Relaxed structures from a DFT study of an adlayer of hfac on Ir(100)

They can include metastable forms and reference structures, such as a clean host or a free molecule. Learned potentials proposed many of the starting structures, and made any amorphous part.

A slab (C30F36H6Ir125O12), relaxed in rev-vdW-DF2 with the first 75 atoms held:
209
Lattice="13.643 0 0 0 13.643 0 0 0 27.5" pbc="T T F"
Ir 0 0 6
Ir 2.729 0 6
Ir 5.457 0 6
Ir 8.186 0 6
Ir 10.914 0 6
Ir 0 2.729 6
Ir 2.729 2.729 6
Ir 5.457 2.729 6
Ir 8.186 2.729 6
Ir 10.914 2.729 6
Ir 0 5.457 6
Ir 2.729 5.457 6
Ir 5.457 5.457 6
Ir 8.186 5.457 6
Ir 10.914 5.457 6
Ir 0 8.186 6
Ir 2.729 8.186 6
Ir 5.457 8.186 6
Ir 8.186 8.186 6
Ir 10.914 8.186 6
Ir 0 10.914 6
Ir 2.729 10.914 6
Ir 5.457 10.914 6
Ir 8.186 10.914 6
Ir 10.914 10.914 6
Ir 1.364 1.364 7.929
Ir 4.093 1.364 7.929
Ir 6.822 1.364 7.929
Ir 9.55 1.364 7.929
Ir 12.279 1.364 7.929
Ir 1.364 4.093 7.929
Ir 4.093 4.093 7.929
Ir 6.822 4.093 7.929
Ir 9.55 4.093 7.929
Ir 12.279 4.093 7.929
Ir 1.364 6.822 7.929
Ir 4.093 6.822 7.929
Ir 6.822 6.822 7.929
Ir 9.55 6.822 7.929
Ir 12.279 6.822 7.929
Ir 1.364 9.55 7.929
Ir 4.093 9.55 7.929
Ir 6.822 9.55 7.929
Ir 9.55 9.55 7.929
Ir 12.279 9.55 7.929
Ir 1.364 12.279 7.929
Ir 4.093 12.279 7.929
Ir 6.822 12.279 7.929
Ir 9.55 12.279 7.929
Ir 12.279 12.279 7.929
Ir 0 0 9.859
Ir 2.729 0 9.859
Ir 5.457 0 9.859
Ir 8.186 0 9.859
Ir 10.914 0 9.859
Ir 0 2.729 9.859
Ir 2.729 2.729 9.859
Ir 5.457 2.729 9.859
Ir 8.186 2.729 9.859
Ir 10.914 2.729 9.859
Ir 0 5.457 9.859
Ir 2.729 5.457 9.859
Ir 5.457 5.457 9.859
Ir 8.186 5.457 9.859
Ir 10.914 5.457 9.859
Ir 0 8.186 9.859
Ir 2.729 8.186 9.859
Ir 5.457 8.186 9.859
Ir 8.186 8.186 9.859
Ir 10.914 8.186 9.859
Ir 0 10.914 9.859
Ir 2.729 10.914 9.859
Ir 5.457 10.914 9.859
Ir 8.186 10.914 9.859
Ir 10.914 10.914 9.859
Ir 1.342 1.359 11.838
Ir 6.82 1.36 11.777
Ir 9.505 1.361 11.812
Ir 12.271 1.353 11.784
Ir 1.363 4.055 11.849
Ir 4.1 4.105 11.784
Ir 6.808 4.086 11.791
Ir 9.553 4.097 11.763
Ir 12.307 4.114 11.799
Ir 1.369 6.805 11.817
Ir 4.101 6.81 11.841
Ir 6.814 6.844 11.8
Ir 12.29 6.831 11.804
Ir 9.575 6.852 11.779
Ir 4.067 9.512 11.82
Ir 6.823 9.541 11.804
Ir 1.383 9.551 11.805
Ir 9.539 9.554 11.828
Ir 12.251 9.553 11.786
Ir 1.339 12.295 11.826
Ir 4.083 12.275 11.809
Ir 6.815 12.293 11.792
Ir 9.569 12.274 11.828
Ir 12.27 12.294 11.826
Ir 4.121 1.342 11.85
Ir 8.234 0.013 13.65
Ir 10.877 2.749 13.596
Ir 8.216 2.754 13.641
Ir 8.247 5.49 13.563
Ir 10.934 5.459 13.585
Ir 13.611 8.188 13.6
Ir 2.725 10.904 13.646
Ir 5.443 10.904 13.601
Ir 10.911 0.054 13.69
Ir 2.681 2.66 13.677
Ir 5.48 2.742 13.674
Ir 13.622 2.753 13.692
Ir 2.788 5.431 13.662
Ir 0.013 5.525 13.739
Ir 5.538 5.462 13.712
Ir 2.722 8.173 13.687
Ir 5.454 8.184 13.702
Ir 8.171 8.2 13.687
Ir 10.875 8.153 13.687
Ir 8.156 10.939 13.672
Ir 10.941 10.896 13.722
Ir 13.627 10.883 13.656
Ir 2.698 13.591 13.685
Ir 13.629 13.623 13.71
Ir 5.373 13.638 13.878
O 4.134 2.268 15.2
O 6.777 3.345 15.195
O 7.025 13.089 15.235
C 11.496 2.435 15.549
O 2.42 4.443 15.495
C 6.567 4.725 15.466
O 13.323 8.63 15.511
C 13.175 10.004 15.535
C 7.296 11.703 15.453
C 4.403 0.922 15.562
O 12.82 2.755 15.57
C 7.973 5.321 15.6
C 5.958 10.982 15.628
C 11.147 0.881 15.651
O 2.387 7.518 15.698
C 11.692 10.481 15.712
C 3.052 0.236 15.773
O 13.401 0.19 15.838
C 0.524 5.857 15.842
O 10.728 8.312 15.829
O 5.542 8.59 15.768
O 8.155 7.705 15.934
H 8.591 4.531 16.026
H 10.199 0.786 16.185
H 2.339 0.966 16.166
C 1.367 4.682 16.156
O 3.368 11.554 16.247
H 5.322 11.694 16.157
C 1.482 6.94 16.329
C 5.728 9.696 16.312
H 11.686 11.407 16.296
C 12.286 0.345 16.375
F 10.852 4.548 16.445
C 8.207 6.546 16.365
C 11.015 9.378 16.406
H 13.256 5.877 16.454
F 1.67 9.877 16.464
F 9.351 12.336 16.537
C 10.753 3.206 16.649
C 0.482 10.476 16.624
F 0.668 11.806 16.57
C 3.076 12.667 16.643
F 9.435 2.867 16.678
F 4.485 4.543 16.688
C 8.217 11.608 16.663
F 6.473 1.505 16.766
C 5.775 4.853 16.794
F 8.569 10.309 16.806
C 5.248 0.991 16.869
F 1.312 2.466 17.016
F 5.844 6.145 17.234
C 1.185 3.757 17.384
F 5.409 13.384 17.377
F 4.569 1.726 17.783
F 6.292 4.066 17.757
C 8.711 6.324 17.843
F 7.637 11.999 17.815
C 12.212 0.205 17.935
F 11.226 2.976 17.883
F 10.036 6.573 17.895
C 1.657 7.059 17.889
C 5.491 9.651 17.857
F 0.035 10.188 17.862
F 13.64 3.931 17.972
C 10.914 9.374 17.975
F 4.503 8.793 18.146
F 8.552 5.048 18.241
F 2.824 6.454 18.213
C 2.65 12.792 18.182
F 1.626 0.02 18.287
F 2.148 3.982 18.3
F 1.725 8.306 18.343
F 12.682 12.663 18.348
F 10.93 0.298 18.351
F 11.85 8.522 18.449
F 5.171 10.855 18.358
F 12.929 1.167 18.534
F 0.648 6.442 18.54
F 9.732 8.984 18.455
F 6.615 9.232 18.47
F 11.144 10.606 18.464
F 2.257 11.59 18.636
F 8.066 7.105 18.712
F 3.615 13.218 19.01

A slab (C35F42H7Ir125O14), relaxed in rev-vdW-DF2 with the first 75 atoms held:
223
Lattice="13.643 0 0 0 13.643 0 0 0 27.5" pbc="T T F"
Ir 0 0 6
Ir 2.729 0 6
Ir 5.457 0 6
Ir 8.186 0 6
Ir 10.914 0 6
Ir 0 2.729 6
Ir 2.729 2.729 6
Ir 5.457 2.729 6
Ir 8.186 2.729 6
Ir 10.914 2.729 6
Ir 0 5.457 6
Ir 2.729 5.457 6
Ir 5.457 5.457 6
Ir 8.186 5.457 6
Ir 10.914 5.457 6
Ir 0 8.186 6
Ir 2.729 8.186 6
Ir 5.457 8.186 6
Ir 8.186 8.186 6
Ir 10.914 8.186 6
Ir 0 10.914 6
Ir 2.729 10.914 6
Ir 5.457 10.914 6
Ir 8.186 10.914 6
Ir 10.914 10.914 6
Ir 1.364 1.364 7.929
Ir 4.093 1.364 7.929
Ir 6.822 1.364 7.929
Ir 9.55 1.364 7.929
Ir 12.279 1.364 7.929
Ir 1.364 4.093 7.929
Ir 4.093 4.093 7.929
Ir 6.822 4.093 7.929
Ir 9.55 4.093 7.929
Ir 12.279 4.093 7.929
Ir 1.364 6.822 7.929
Ir 4.093 6.822 7.929
Ir 6.822 6.822 7.929
Ir 9.55 6.822 7.929
Ir 12.279 6.822 7.929
Ir 1.364 9.55 7.929
Ir 4.093 9.55 7.929
Ir 6.822 9.55 7.929
Ir 9.55 9.55 7.929
Ir 12.279 9.55 7.929
Ir 1.364 12.279 7.929
Ir 4.093 12.279 7.929
Ir 6.822 12.279 7.929
Ir 9.55 12.279 7.929
Ir 12.279 12.279 7.929
Ir 0 0 9.859
Ir 2.729 0 9.859
Ir 5.457 0 9.859
Ir 8.186 0 9.859
Ir 10.914 0 9.859
Ir 0 2.729 9.859
Ir 2.729 2.729 9.859
Ir 5.457 2.729 9.859
Ir 8.186 2.729 9.859
Ir 10.914 2.729 9.859
Ir 0 5.457 9.859
Ir 2.729 5.457 9.859
Ir 5.457 5.457 9.859
Ir 8.186 5.457 9.859
Ir 10.914 5.457 9.859
Ir 0 8.186 9.859
Ir 2.729 8.186 9.859
Ir 5.457 8.186 9.859
Ir 8.186 8.186 9.859
Ir 10.914 8.186 9.859
Ir 0 10.914 9.859
Ir 2.729 10.914 9.859
Ir 5.457 10.914 9.859
Ir 8.186 10.914 9.859
Ir 10.914 10.914 9.859
Ir 1.367 1.351 11.798
Ir 4.12 1.401 11.798
Ir 6.834 1.373 11.792
Ir 9.565 1.361 11.822
Ir 12.3 1.36 11.792
Ir 1.352 4.071 11.795
Ir 4.096 4.099 11.807
Ir 9.555 4.094 11.812
Ir 12.299 4.113 11.793
Ir 1.37 6.84 11.795
Ir 4.132 6.794 11.822
Ir 6.844 6.823 11.805
Ir 9.551 6.829 11.788
Ir 12.263 6.811 11.837
Ir 1.338 9.544 11.807
Ir 4.051 9.535 11.832
Ir 12.285 9.541 11.781
Ir 6.81 9.564 11.796
Ir 9.551 9.566 11.784
Ir 1.364 12.283 11.811
Ir 4.088 12.271 11.773
Ir 6.82 12.287 11.838
Ir 9.53 12.291 11.775
Ir 12.241 12.278 11.806
Ir 6.818 4.094 11.892
Ir 2.723 0.002 13.599
Ir 2.711 2.748 13.635
Ir 10.967 2.753 13.599
Ir 2.733 5.38 13.607
Ir 10.922 8.112 13.642
Ir 5.48 8.177 13.632
Ir 10.89 10.86 13.611
Ir 5.448 13.618 13.641
Ir 0.024 0.008 13.656
Ir 0.002 2.756 13.668
Ir 0.059 5.512 13.699
Ir 8.244 5.521 13.662
Ir 10.94 5.456 13.686
Ir 13.623 8.195 13.678
Ir 8.197 8.265 13.664
Ir 2.607 10.91 13.662
Ir 5.48 10.903 13.662
Ir 8.127 10.979 13.685
Ir 13.558 10.953 13.7
Ir 8.192 13.636 13.664
Ir 10.909 0.116 13.823
Ir 5.449 2.614 13.788
Ir 5.503 5.511 13.778
Ir 8.247 2.846 13.871
Ir 2.736 8.282 13.87
O 10.412 9.43 15.146
O 4.002 10.546 15.148
O 11.296 12.193 15.119
O 8.778 1.322 15.242
O 2.341 6.586 15.203
O 6.065 4.006 15.254
C 9.023 9.382 15.412
O 3.263 0.069 15.496
C 0.963 6.341 15.476
C 3.716 9.22 15.549
C 12.627 11.878 15.482
C 4.589 0.327 15.556
C 10.143 1.059 15.587
C 10.987 2.323 15.645
C 7.425 3.8 15.574
C 4.93 1.811 15.67
O 2.739 2.607 15.698
O 13.378 2.589 15.721
C 8.101 5.162 15.742
C 0.285 7.636 15.724
C 4.989 8.408 15.665
C 13.444 13.121 15.698
C 8.562 10.771 15.756
O 4.966 6.047 15.888
O 10.505 5.085 15.97
H 9.444 11.354 16
H 10.405 3.104 16.123
H 1.011 8.344 16.098
H 5.743 9.075 16.106
O 1.816 11.917 16.09
H 12.873 0.256 16.218
H 5.832 1.868 16.244
H 7.393 5.849 16.22
F 9.366 7.269 16.218
C 12.307 2.419 16.33
C 3.814 2.483 16.311
O 11.648 7.389 16.349
C 4.95 7.15 16.437
F 1.494 4.277 16.505
C 9.405 5.186 16.515
F 13.023 9.781 16.455
C 1.033 12.764 16.452
F 6.542 13.146 16.542
C 8.841 8.437 16.573
C 0.866 5.421 16.678
C 12.781 7.579 16.694
O 6.393 10.539 16.732
C 12.488 10.974 16.746
C 5.212 13.271 16.771
F 13.188 5.163 16.902
F 7.542 8.207 16.87
C 3.002 9.304 16.918
F 1.782 9.839 16.901
C 7.559 10.823 16.869
F 8.975 13.106 16.881
C 10.012 0.305 16.952
C 7.577 3.13 16.978
F 4.646 12.109 17.024
F 11.233 10.773 17.148
F 8.905 3.129 17.237
F 7.213 1.868 17.254
F 11.111 13.266 17.318
F 1.269 1.211 17.405
F 2.832 8.043 17.387
F 3.938 4.416 17.577
F 9.451 8.857 17.688
C 3.835 3.084 17.76
F 1.382 5.981 17.795
F 3.72 9.984 17.82
F 13.153 11.433 17.826
C 1.36 13.554 17.756
F 5.093 0.357 17.91
C 12.399 2.598 17.9
F 6.978 3.914 17.89
F 9.755 1.119 17.994
C 5.159 7.081 18.02
C 9.476 5.538 18.132
F 6.174 6.228 18.235
F 2.597 13.296 18.186
F 13.55 3.139 18.298
F 11.396 3.403 18.297
C 12.978 7.855 18.278
F 10.696 6.008 18.373
F 8.58 6.488 18.444
C 7.938 11.107 18.4
F 12.27 1.43 18.547
F 4.873 2.692 18.502
F 2.723 2.848 18.46
F 5.498 8.278 18.514
F 0.476 8.495 18.584
F 4.12 6.614 18.722
F 11.952 8.629 18.685
F 9.24 11.293 18.668
F 7.263 12.186 18.846
F 0.534 13.352 18.793
F 9.262 4.545 19.01
F 12.941 6.73 19.009
F 7.513 10.049 19.12

A slab (C35F42H7Ir125O14), relaxed in rev-vdW-DF2 with the first 75 atoms held:
223
Lattice="13.643 0 0 0 13.643 0 0 0 27.5" pbc="T T F"
Ir 0 0 6
Ir 2.729 0 6
Ir 5.457 0 6
Ir 8.186 0 6
Ir 10.914 0 6
Ir 0 2.729 6
Ir 2.729 2.729 6
Ir 5.457 2.729 6
Ir 8.186 2.729 6
Ir 10.914 2.729 6
Ir 0 5.457 6
Ir 2.729 5.457 6
Ir 5.457 5.457 6
Ir 8.186 5.457 6
Ir 10.914 5.457 6
Ir 0 8.186 6
Ir 2.729 8.186 6
Ir 5.457 8.186 6
Ir 8.186 8.186 6
Ir 10.914 8.186 6
Ir 0 10.914 6
Ir 2.729 10.914 6
Ir 5.457 10.914 6
Ir 8.186 10.914 6
Ir 10.914 10.914 6
Ir 1.364 1.364 7.929
Ir 4.093 1.364 7.929
Ir 6.822 1.364 7.929
Ir 9.55 1.364 7.929
Ir 12.279 1.364 7.929
Ir 1.364 4.093 7.929
Ir 4.093 4.093 7.929
Ir 6.822 4.093 7.929
Ir 9.55 4.093 7.929
Ir 12.279 4.093 7.929
Ir 1.364 6.822 7.929
Ir 4.093 6.822 7.929
Ir 6.822 6.822 7.929
Ir 9.55 6.822 7.929
Ir 12.279 6.822 7.929
Ir 1.364 9.55 7.929
Ir 4.093 9.55 7.929
Ir 6.822 9.55 7.929
Ir 9.55 9.55 7.929
Ir 12.279 9.55 7.929
Ir 1.364 12.279 7.929
Ir 4.093 12.279 7.929
Ir 6.822 12.279 7.929
Ir 9.55 12.279 7.929
Ir 12.279 12.279 7.929
Ir 0 0 9.859
Ir 2.729 0 9.859
Ir 5.457 0 9.859
Ir 8.186 0 9.859
Ir 10.914 0 9.859
Ir 0 2.729 9.859
Ir 2.729 2.729 9.859
Ir 5.457 2.729 9.859
Ir 8.186 2.729 9.859
Ir 10.914 2.729 9.859
Ir 0 5.457 9.859
Ir 2.729 5.457 9.859
Ir 5.457 5.457 9.859
Ir 8.186 5.457 9.859
Ir 10.914 5.457 9.859
Ir 0 8.186 9.859
Ir 2.729 8.186 9.859
Ir 5.457 8.186 9.859
Ir 8.186 8.186 9.859
Ir 10.914 8.186 9.859
Ir 0 10.914 9.859
Ir 2.729 10.914 9.859
Ir 5.457 10.914 9.859
Ir 8.186 10.914 9.859
Ir 10.914 10.914 9.859
Ir 1.33 1.342 11.796
Ir 6.86 1.346 11.814
Ir 4.12 1.381 11.808
Ir 9.56 1.371 11.798
Ir 12.283 1.368 11.805
Ir 1.347 4.103 11.776
Ir 4.079 4.079 11.805
Ir 9.57 4.091 11.802
Ir 12.292 4.114 11.81
Ir 4.125 6.802 11.828
Ir 6.841 6.833 11.803
Ir 9.563 6.832 11.793
Ir 1.375 6.851 11.794
Ir 1.347 9.55 11.796
Ir 4.082 9.532 11.799
Ir 12.274 9.543 11.776
Ir 6.818 9.572 11.793
Ir 9.57 9.573 11.803
Ir 1.364 12.274 11.769
Ir 4.097 12.31 11.789
Ir 6.804 12.301 11.847
Ir 9.542 12.281 11.81
Ir 12.264 12.266 11.819
Ir 6.756 4.109 11.852
Ir 12.259 6.807 11.855
Ir 10.916 0.036 13.629
Ir 10.916 2.712 13.642
Ir 2.687 2.784 13.627
Ir 2.728 5.351 13.623
Ir 8.236 5.498 13.627
Ir 5.484 8.196 13.639
Ir 2.63 10.946 13.606
Ir 13.63 10.859 13.63
Ir 2.696 13.558 13.61
Ir 8.208 0.026 13.718
Ir 5.434 2.69 13.712
Ir 8.197 2.779 13.652
Ir 13.62 2.786 13.653
Ir 10.938 5.443 13.695
Ir 0.073 5.525 13.717
Ir 10.912 8.136 13.652
Ir 13.621 8.213 13.668
Ir 8.203 8.258 13.664
Ir 5.49 10.905 13.664
Ir 8.144 10.954 13.681
Ir 5.45 13.569 13.676
Ir 0.015 0.136 13.833
Ir 5.505 5.514 13.771
Ir 2.731 8.343 13.815
Ir 10.923 11.014 13.842
O 2.348 1.297 15.108
O 2.398 6.718 15.125
O 3.994 10.585 15.106
O 6.103 3.92 15.239
O 10.378 9.396 15.194
O 13.198 12.197 15.165
O 4.954 1.305 15.264
C 7.476 3.678 15.421
C 0.995 1.064 15.498
C 1.042 6.441 15.454
C 3.674 9.267 15.515
C 8.986 9.255 15.46
C 11.841 11.956 15.532
C 0.329 2.406 15.709
C 8.182 4.995 15.667
C 0.307 7.725 15.72
C 4.921 8.4 15.668
C 11.118 13.295 15.696
O 10.594 4.896 15.799
O 4.917 5.998 15.776
C 8.41 10.613 15.759
O 8.709 13.469 15.827
H 1.112 3.062 16.089
H 0.976 8.474 16.126
H 9.234 11.221 16.137
H 11.804 0.341 16.194
O 11.631 2.558 16.236
H 7.504 5.645 16.234
H 5.654 8.998 16.218
F 9.379 7.118 16.283
O 11.711 7.157 16.285
C 9.5 4.927 16.372
C 4.842 7.091 16.357
F 12.682 9.935 16.389
O 6.128 10.905 16.406
C 9.817 13.421 16.391
F 7.132 1.582 16.539
F 2.079 4.586 16.545
F 4.114 12.772 16.491
C 4.67 1.405 16.573
C 12.788 2.533 16.621
C 7.692 2.776 16.612
H 4.192 3.439 16.588
C 12.784 7.566 16.647
C 8.806 8.273 16.6
F 9.033 2.566 16.703
C 1.121 5.532 16.671
F 1.794 10.207 16.687
C 7.278 10.748 16.747
F 1.614 12.672 16.654
C 1.099 0.248 16.794
F 13.545 4.956 16.829
F 7.478 8.02 16.796
C 12.01 11.048 16.779
C 2.948 9.526 16.854
C 4.755 0.046 17.244
C 4.353 2.554 17.207
F 13.511 0.137 17.342
F 10.839 10.686 17.314
F 6.035 13.301 17.338
F 2.663 8.357 17.469
F 1.857 0.911 17.697
F 3.713 10.245 17.692
F 7.266 3.367 17.753
F 1.401 6.189 17.801
F 9.321 8.66 17.768
F 12.74 11.576 17.769
C 4.922 6.894 17.911
C 9.8 0.043 17.95
C 9.561 5.099 17.966
F 10.317 1.248 18.227
C 13.014 2.787 18.198
F 6.021 6.155 18.178
C 12.889 7.913 18.205
F 10.624 5.832 18.296
C 7.48 10.716 18.343
F 8.545 0.007 18.411
F 8.461 5.756 18.388
F 3.868 6.209 18.36
F 4.207 0.018 18.471
F 0.645 3.114 18.465
F 0.317 8.664 18.518
C 4.122 2.815 18.64
F 12.22 3.793 18.589
F 9.634 3.948 18.642
F 5.022 8.049 18.576
F 11.79 8.591 18.579
F 10.551 12.799 18.62
F 8.739 10.984 18.72
F 7.14 9.504 18.822
F 12.924 6.79 18.943
F 6.667 11.593 18.937
F 12.699 1.726 18.959
O 3.246 3.57 19.014
F 6.108 1.533 19.363
C 5.098 2.333 19.772
F 5.661 3.44 20.313
F 4.417 1.693 20.739

A slab (C35F42H7Ir125O14), relaxed in rev-vdW-DF2 with the first 75 atoms held:
223
Lattice="13.643 0 0 0 13.643 0 0 0 27.5" pbc="T T F"
Ir 0 0 6
Ir 2.729 0 6
Ir 5.457 0 6
Ir 8.186 0 6
Ir 10.914 0 6
Ir 0 2.729 6
Ir 2.729 2.729 6
Ir 5.457 2.729 6
Ir 8.186 2.729 6
Ir 10.914 2.729 6
Ir 0 5.457 6
Ir 2.729 5.457 6
Ir 5.457 5.457 6
Ir 8.186 5.457 6
Ir 10.914 5.457 6
Ir 0 8.186 6
Ir 2.729 8.186 6
Ir 5.457 8.186 6
Ir 8.186 8.186 6
Ir 10.914 8.186 6
Ir 0 10.914 6
Ir 2.729 10.914 6
Ir 5.457 10.914 6
Ir 8.186 10.914 6
Ir 10.914 10.914 6
Ir 1.364 1.364 7.929
Ir 4.093 1.364 7.929
Ir 6.822 1.364 7.929
Ir 9.55 1.364 7.929
Ir 12.279 1.364 7.929
Ir 1.364 4.093 7.929
Ir 4.093 4.093 7.929
Ir 6.822 4.093 7.929
Ir 9.55 4.093 7.929
Ir 12.279 4.093 7.929
Ir 1.364 6.822 7.929
Ir 4.093 6.822 7.929
Ir 6.822 6.822 7.929
Ir 9.55 6.822 7.929
Ir 12.279 6.822 7.929
Ir 1.364 9.55 7.929
Ir 4.093 9.55 7.929
Ir 6.822 9.55 7.929
Ir 9.55 9.55 7.929
Ir 12.279 9.55 7.929
Ir 1.364 12.279 7.929
Ir 4.093 12.279 7.929
Ir 6.822 12.279 7.929
Ir 9.55 12.279 7.929
Ir 12.279 12.279 7.929
Ir 0 0 9.859
Ir 2.729 0 9.859
Ir 5.457 0 9.859
Ir 8.186 0 9.859
Ir 10.914 0 9.859
Ir 0 2.729 9.859
Ir 2.729 2.729 9.859
Ir 5.457 2.729 9.859
Ir 8.186 2.729 9.859
Ir 10.914 2.729 9.859
Ir 0 5.457 9.859
Ir 2.729 5.457 9.859
Ir 5.457 5.457 9.859
Ir 8.186 5.457 9.859
Ir 10.914 5.457 9.859
Ir 0 8.186 9.859
Ir 2.729 8.186 9.859
Ir 5.457 8.186 9.859
Ir 8.186 8.186 9.859
Ir 10.914 8.186 9.859
Ir 0 10.914 9.859
Ir 2.729 10.914 9.859
Ir 5.457 10.914 9.859
Ir 8.186 10.914 9.859
Ir 10.914 10.914 9.859
Ir 6.856 1.334 11.817
Ir 4.13 1.389 11.825
Ir 9.556 1.371 11.786
Ir 12.299 1.381 11.796
Ir 1.344 4.103 11.783
Ir 4.075 4.081 11.839
Ir 6.769 4.102 11.838
Ir 9.56 4.089 11.793
Ir 12.286 4.121 11.801
Ir 4.123 6.791 11.803
Ir 6.841 6.817 11.795
Ir 9.558 6.831 11.79
Ir 12.244 6.821 11.841
Ir 1.355 6.853 11.781
Ir 4.073 9.514 11.795
Ir 1.345 9.558 11.784
Ir 6.815 9.555 11.79
Ir 9.566 9.577 11.807
Ir 12.266 9.552 11.766
Ir 1.378 12.29 11.782
Ir 4.092 12.289 11.798
Ir 6.828 12.259 11.83
Ir 9.546 12.277 11.819
Ir 12.267 12.271 11.81
Ir 1.397 1.367 11.866
Ir 10.929 0.054 13.61
Ir 10.906 2.721 13.616
Ir 2.703 5.437 13.596
Ir 8.228 5.487 13.62
Ir 5.473 8.154 13.616
Ir 13.6 8.233 13.645
Ir 2.641 10.9 13.599
Ir 13.623 10.857 13.619
Ir 8.222 0.023 13.705
Ir 8.196 2.769 13.654
Ir 13.576 2.814 13.679
Ir 2.666 2.861 13.749
Ir 10.932 5.449 13.683
Ir 0.035 5.545 13.708
Ir 5.497 5.471 13.748
Ir 10.902 8.145 13.653
Ir 8.193 8.248 13.659
Ir 5.491 10.867 13.655
Ir 8.121 10.945 13.71
Ir 2.693 13.508 13.714
Ir 5.507 13.582 13.662
Ir 13.623 0.141 13.802
Ir 5.473 2.553 13.8
Ir 2.72 8.304 13.83
Ir 10.912 11.032 13.84
O 2.196 1.335 15.052
O 4.024 10.538 15.124
O 13.202 12.21 15.128
O 2.285 6.72 15.175
O 10.361 9.421 15.186
O 6.155 3.86 15.294
C 0.871 1.072 15.486
C 7.531 3.646 15.45
C 0.898 6.535 15.464
C 3.678 9.227 15.526
C 8.975 9.264 15.459
C 11.848 12.004 15.508
O 3.581 13.126 15.516
C 4.859 8.281 15.615
C 4.727 0.135 15.683
C 4.885 1.653 15.678
C 0.25 2.428 15.748
C 8.214 4.988 15.659
C 0.23 7.851 15.71
C 11.178 13.36 15.678
O 3.324 3.416 15.778
O 10.636 4.975 15.764
O 4.894 5.899 15.769
C 8.377 10.602 15.81
O 8.8 13.518 15.799
H 1.059 3.064 16.101
H 0.934 8.587 16.07
H 5.674 8.839 16.106
H 11.886 0.394 16.158
H 5.822 1.761 16.204
H 7.526 5.625 16.231
F 9.36 7.107 16.216
H 9.18 11.245 16.165
C 4.779 7 16.33
O 11.634 7.386 16.329
C 4.007 2.595 16.395
O 11.599 2.625 16.374
C 9.548 4.972 16.35
F 12.687 10.014 16.368
C 9.891 13.486 16.382
F 9.244 2.645 16.587
C 8.811 8.254 16.586
O 6.14 10.334 16.637
F 6.659 12.805 16.645
C 12.762 2.589 16.714
C 7.902 2.808 16.666
F 1.71 4.686 16.652
C 0.834 5.669 16.704
C 12.723 7.759 16.674
F 1.817 10.207 16.671
F 1.447 12.625 16.673
C 1.037 0.237 16.783
F 7.408 1.576 16.787
F 13.226 5.156 16.828
F 7.498 7.981 16.838
C 12.005 11.12 16.757
C 2.929 9.459 16.855
C 7.307 10.544 16.867
C 5.408 13.199 16.956
F 10.826 10.766 17.271
F 13.493 0.234 17.436
F 2.571 8.274 17.393
F 4.692 12.206 17.462
F 1.916 0.864 17.593
F 9.369 8.623 17.742
F 7.613 3.444 17.813
F 1.123 6.337 17.837
F 3.667 10.083 17.773
F 12.731 11.642 17.753
C 9.652 5.162 17.942
C 4.887 6.871 17.89
C 9.848 0.069 17.957
F 5.553 0.453 17.959
C 4.065 2.845 17.97
F 10.69 5.944 18.229
F 5.925 6.048 18.164
C 12.85 8.133 18.241
F 10.238 1.306 18.293
C 13.052 2.83 18.285
F 5.325 3.199 18.277
F 3.264 3.857 18.301
F 8.538 5.774 18.402
F 3.79 6.33 18.43
C 7.598 10.669 18.439
F 8.604 13.537 18.415
F 0.72 3.048 18.514
F 5.125 8.049 18.476
F 0.319 8.828 18.537
F 9.821 4.023 18.622
F 11.794 8.884 18.598
F 10.677 12.876 18.6
F 3.728 1.81 18.743
F 12.371 3.893 18.729
F 8.865 10.955 18.766
F 12.666 1.792 19.047
F 12.805 7.041 19.023
F 7.265 9.505 19.031
F 6.805 11.613 18.977
